First-principles data

Neutral antisite selenium on the tungsten sublattice (Se_W) (site 1 of 2) in ordered TaWS1.5Se2.5 (P3m1, No. 156) (48-atom host supercell) was studied in r2SCAN+rVV10, where its mean radial shift ⟨Δr⟩ of the defect's first neighbours (negative if inward) equals 0.105 angstrom and its displacement d_max of the most displaced host atom equals 0.181 angstrom.
AgInSe2 (R-3m) was studied in DFT-r2SCAN, where its D(E) averaged from about 0.4 eV below to about 0.4 eV above E_F equals 0.298 states/eV per atom.
A neutral gallium vacancy defect (Vac_Ga) (site 1 of 3) in Ba2Ga3Si (P-6m2, No. 187) (24-atom simulation cell, with respect to the elemental phases) was studied in DFT-PBEsol (remark: doubtful), where its formation energy equals 1.51 eV.
Within AM05, Al6GaHf4Zn5 (Cm, No. 8) (long dopant–dopant distance) (remark: doubtful: the average over energy may be far from the value at the Fermi level itself, and can even change the other way) is found to have a D(E) averaged from about 0.4 eV below to about 0.4 eV above E_F of 0.277 states/eV per atom.
The (110) surface of HfZrMoIr (F-43m) (6.9 Å film) was studied in DFT-HSE06, where its D(E) averaged from about 0.2 eV below to about 0.2 eV above E_F equals 0.874 states/eV per atom.
Within r2SCAN+D3(BJ), AlS (C2/m) is found to have a mean atomic volume of 21.7 Å3/atom.
La3P2 (R-3m, No. 166) was studied in DFT-PBEsol, where its D(E) averaged from about 0.4 eV below to about 0.4 eV above E_F equals 0.930 states/eV per atom.
Within HISS+SOC, a 2D sheet of Sb2SeTe2 (P-1, No. 2) (1L nanosheet) is found to have an electron affinity of 4.60 eV.
The (11-20) face of C2PSV4 (P-6m2, No. 187) (t_film = 7.6 Å) was studied in DFT-r2SCAN, where its E_vac − E_F equals 5.14 eV.
Within SOGGA, the (110) surface of CsClF (I4/mmm) (9.0 Å film) is found to have an IP of 5.92 eV.
The (10-10) face of Sc6SiSn2 (P-62m, No. 189) (t_film = 6.6 Å) was studied in DFT-r2SCAN, where its ⟨d_NN⟩ equals 2.855 angstrom, its slab thickness between the outermost nuclei equals 4.785 angstrom and its smallest interatomic separation equals 2.722 angstrom.
Within SevenNet-l3i5 (machine-learned potential), an oxygen dopant on a nitrogen site (O_N) (site 1 of 3) in In2N6Sc3Y (C2, No. 5) (1 out of 18) is found to have a substitution energy of -2.67 eV.
Within DFT-HSE06, tin (Pa-3, No. 205) is found to have a D(E) averaged from about 0.2 eV below to about 0.2 eV above E_F of 0.368 states/eV per atom.
The (100) face of zircon-type ytterbium orthovanadate (t_film = 10.5 Å) was studied in DFT-r2SCAN (remark: doubtful: the reference from which the result counts may be unsound), where its surface energy γ equals 0.43 J/m^2.
CMg24Se23 (R3, No. 146) was studied in DFT-HSE06, where its calculated largest gap near E_F equals 1.457 eV, its calculated energy gap between occupied and unoccupied states equals 0.000 eV and its largest local magnetic moment (spin contribution) equals 1.222 μ_B.
Within PBEsol+D3(BJ), a neutral sulfur vacancy defect (Vac_S) (5-fold site) in LiS2Sb (R-3, No. 148) (48-atom simulation cell, with respect to the elemental phases) is found to have a formation energy of 1.96 eV.
GeNb3Si2Ti3 (P-62m, No. 189) was studied in DFT-PBEsol, where its K_0 equals 178 GPa.
Within DFT-HSE06, the (001) face of Al2GeLa8 (C2/m, No. 12) (t_film = 20.1 Å) is found to have an E_vac − E_F of 2.70 eV.
Neutral interstitial niobium (Nb_i) in NNbTi3 (Pm-3m, No. 221) (35-atom host supercell) was studied in HISS, where its D(E) averaged from about 0.4 eV below to about 0.4 eV above E_F equals 0.458 states/eV per atom.
Within MS0, ordered Ta0.5Nb0.5Pt2Al5 (Cmmm, No. 65) is found to have a mean atomic volume of 15.1 Å3/atom.
Within MACE-MPA-0 (machine-learned potential), AgInSn2 (P4/mmm, No. 123) is found to have a VRH shear modulus G of 8.72 GPa, a polycrystalline Young's modulus (Hill) of 24.47 GPa, a single-crystal elastic constant C11 of 60.42 GPa, a single-crystal elastic constant C12 of 33.00 GPa, a single-crystal elastic constant C13 of 36.05 GPa and a single-crystal elastic constant C33 of 46.98 GPa.
A bismuth dopant on an iron site (Bi_Fe) in iron indium selenide (I-4, No. 82) (1 out of 5) was studied in r2SCAN+rVV10, where its total magnetic moment per cell equals 15 μ_B and its largest local magnetic moment (spin contribution) equals 3.337 μ_B.
Within PBEsol+DMFT, CrIn7Ni8 (Fd-3m, No. 227) (long dopant–dopant distance) is found to have a largest persistent d-electron local moment in the paramagnet of 4.169 μ_B and a max. d-shell μ_inst of 4.282 μ_B.
Within DFT-r2SCAN, the (10-10) face of platinum monoboride (P-3m1, No. 164) (t_film = 10.6 Å) is found to have a D(E) averaged from about 0.2 eV below to about 0.2 eV above E_F of 0.244 states/eV per atom.